First-principles data

r2SCAN predicts that LaRh5Si2 [Immm] has a volume per atom of 16 Å3/atom.
r²SCAN+rVV10 predicts that CuRb2I3 [No. 15] has a volume per atom of 39 Å3/atom.
r²SCAN+rVV10 gives In2Zr3Te6 [C2/m] a volume per atom of 31 Å3/atom.
r2SCAN predicts that CoTi4Sb2 [No. 140] has a volume per atom of 18 Å3/atom.
r2SCAN gives Pt2CsB2 [No. 12] a volume per atom of 22 Å3/atom.
r²SCAN+U predicts that double perovskite RuCoY2O6 has a volume per atom of 11 Å3/atom.
r²SCAN+rVV10 predicts that La4N2Se3 [C2/m] has a volume per atom of 25 Å3/atom.
r2SCAN predicts that In12PtSc4 [No. 229] has a volume per atom of 23 Å3/atom.
r2SCAN predicts that Zr3PdPt2ZnAl2 [Amm2] has a volume per atom of 18 Å3/atom.
r²SCAN+U+rVV10 predicts that MoTlH2Br8 [No. 2] has a volume per atom of 28 Å3/atom.
r2SCAN gives La8CoRuPt2 [P2/m] a volume per atom of 33 Å3/atom.
r2SCAN predicts that AgYO3 [No. 57] has a volume per atom of 13 Å3/atom.
r2SCAN predicts that Gd3PdAl3Ge2 [P-62m] has a volume per atom of 20 Å3/atom.
r²SCAN+U predicts that CuPdF4 [Pnc2] has a volume per atom of 12 Å3/atom.
r2SCAN predicts that GaLa2Ge3 [No. 25] has a volume per atom of 24 Å3/atom.
r2SCAN gives Sc5Mg4Zr [P4/mmm] a volume per atom of 23 Å3/atom.